Simulation summary

1. the reaction Ru(acac)2(CO)2* → Ru(CH3C(O)CC(CH3)O)(acac)(CO)2* + H* on Al-terminated RuAl(100) precovered with 1.9 CH3CH(CH2)CH3 per nm², 1.61 nm² cell, acac: acetylacetonate: rev-vdW-DF2 (remark: this method missed its lab check on clean surfaces' barriers) activation barrier from the adsorbed reactant 1.05 eV, energy of the transition state less that on the clean surface, both relative to the gas -0.11 eV